Calculated properties

| compound | space group | functional | effective mass of electrons [m0] |
|---|---|---|---|
| C6H14N2O9 | C2/c | r2SCAN+rVV10 | 4.00 |
| K4Na2SbAs | P-6m2 | r2SCAN+rVV10 | 0.17 |
| Li₂UNpN₄ | I4̄m2, no. 119 | r2SCAN | 8.90 |
| CsSi₃O₆(OH) | P2₁2₁2₁, no. 19 | r2SCAN | 0.49 |
| BaCl₂F₈ | I4̄, no. 82 | r2SCAN | 7.00 |
| MoTe2 | Cmce | r2SCAN+rVV10 | 0.68 |
| BaCd₂As₂S₆ | Cmce, no. 64 | r2SCAN+rVV10 | 0.41 |
| ordered Ba₀.₂₅Ca₀.₇₅Se | P6₃/mmc, no. 194 | r2SCAN+rVV10 | 0.55 |